First-principles data

According to r2SCAN+SOC, orthorhombic yttrium aluminum carbide YAlC(110) (No. 63) (16.2 Å film) has a N(E) within ~0.2 eV of E_F of 0.378 states/eV per atom.
According to DFT-HSE06, MgCuSb (P63mc) has a N(E) within ~0.2 eV of E_F of 0.065 states/eV per atom.